Computed values

crystal & space group & system & method & computed band gap [eV] \\
\hline
Sr$_{2}$Sn(001) surface & Pnma, no. 62 & 10.0 Å thick & HSEsol & 0.48 \\
Sc2SiGeO7 & P21 & - & M05-2X & 9.98 \\